Computed values

| Compound | Symmetry | Case | Theory | Remark | Result |
|---|---|---|---|---|---|
| the gas-phase reaction In(OtBu)3 → In(OH)(OtBu)2 + Me2C=CH2 | - | - | r2SCAN-D4//PBE0-D3(BJ) | not checked against measurements | one-step enthalpic barrier at 298 K 222.4 kJ/mol |
| wurtzite AlN | - | chromium at the aluminum position (CrAl), ground-state structure at each charge state q | HSE06 | not checked against measurements | trap level E$_{t}$ − E$_{v}$ (0/-1) 3.61 eV; pressure coefficient of the (0/-1) charge transition level with respect to the valence band edge 20 meV/GPa; ∂(E$_{CBM}$ − ε(0/-1))/∂P 24 meV/GPa |
| HfZrO4 | P-1 | Al on Hf's site, an ordered alloy | HSE06 | the host's gap may be too narrow; not checked against measurements | trap level E$_{t}$ − E$_{v}$ (+1/-1) 1.26 eV; trap depth E$_{c}$ − E$_{t}$ (+1/-1) 4.19 eV |
| NH adsorbed on α-cristobalite SiO2(101) with 4.9 single silanols per nm² | - | coverage 0.61 per nm², reacted: NH2 (with H from the surface, on O) | HSE06-D3//r2SCAN+rVV10 | the same calculation in r2SCAN+rVV10 missed its lab check; other products may be lower | reactive adsorption energy relative to the gas-phase molecule (negative = exothermic) -2.02 eV |
| tetragonal (P42/nmc) HfO2 with Sc on 12.5% of the cation sites and Ta on 12.5% of the cation sites | - | stress-free, one quasi-random Hf24Sc4Ta4O64 cell | PBEsol | the same calculation in r2SCAN+rVV10 missed its lab check; the tetragonal cell is distorted, and is tetragonal only on average | energy above the polar orthorhombic phase (Pca2_1) 60.7 meV per formula unit |
| gas-phase reaction [CH3][N]1[SiH]2[N]([CH3])[C]12[CH3] → [CH3][N]1[SiH]2[N][C]12[CH3] + CH3 | - | - | RPBE//PBE0-D3(BJ) | - | Δ$_{r}$H(298 K) 238.5 kJ/mol |
| bare RuAl (110) substrate | - | Br atom (bonded to 2 Ru and Al of the surface; one of 2 alike) of reacted SiBr4 (split into BrSi (on Ru), 2 × Br (on Al and Ru) and Br (on Ru)), surface coverage 1.00 nm⁻² | r2SCAN+rVV10 | other products may be lower | shortest Br(adsorbate)–Ru(surface) bond length 2.54 Å; d$_{max}$(Br–Ru) to the surface 2.60 Å; adsorbate–substrate bond distance d(Br–Al) 2.71 Å; height along the surface normal, measured from the adsorbate-free slab's topmost heavy atom 2.2 Å |
| the gas-phase dissociative electron attachment e⁻ + GaMe2(NHtBu) → GaMe(NHtBu)⁻ + CH3 | - | - | B2GP-PLYP-D3(BJ)//ωB97X-D3(BJ) | not checked against measurements | 0 K thermochemical threshold energy 2.01 eV |
| cubic Dy$_{2}$O$_{3}$ | - | silicon at the oxygen position (SiO), μ_Si − μ_Si(elemental) = 0 eV, μ_O − μ_O(elemental) = 0 eV | r2SCAN with HSE06 band edges | the guest's 4f shell is frozen; not checked against measurements | charge-state +3 formation energy (E$_{F}$ at the VB maximum) -1.50 eV; charge-state +1 formation energy (E$_{F}$ at the VB maximum) 5.85 eV; charge-state 0 formation energy (E$_{F}$ at the VB maximum) 9.22 eV; charge-state -1 formation energy (E$_{F}$ at the VB maximum) 14.04 eV; charge-state -2 formation energy (E$_{F}$ at the VB maximum) 18.83 eV |
| 2-atom Cu cluster on the bare MgO(100) surface | - | lowest-lying isomer found, unreacted with the support | PBEsol | the same calculation in r2SCAN+rVV10 missed its lab check | cluster binding energy per atom vs. separated adatoms on the surface (positive = bound) 0.81 eV; binding energy of one atom to the rest of the adsorbed cluster, relative to an isolated adatom (positive if bound) 1.62 eV; E/atom above the bulk metal 2.04 eV; mean adsorption energy per atom relative to free atoms (positive = exothermic) 2.04 eV |
| a-InGaZnO$_{4}$ (low density, 4.75 g/cc) | - | Zn atom (bonded to 4 O at 1.91 to 1.99 Å), quenched structure 3, no defects | LAK on r2SCAN geometries | such values missed their lab check; a learned potential made the glass; the sign means little, as η is near 1 | ⁶⁷Zn C_Q 22.2 MHz |
| the aqueous cleavage of the Al-O bond of [Al(OH)3-OSi(OH)3]⁻ (a cluster model of a silicate of Al) by H2O2 (keeping its O-O bond) | - | 3 further explicit waters, etchant at 1 mol/L, a path on which the metal first binds the new group | ωB97M-V/SMD//B3LYP-D4 | this method missed its lab check; the metal has fewer neighbors than in many solids, so may react far more easily than its film; the metal may hold too few waters; ωB97M-V's barriers on metals are below measured ones; forms with a further bridge, which can be much lower, were left out | Δ‡G at 25 °C (greatest increase from the reactants or any preceding local minimum) 73.3 kJ/mol; log₁₀(k$_{TST}$/s⁻¹) per bond (25 °C, [etchant] = 1 M) 0.0 |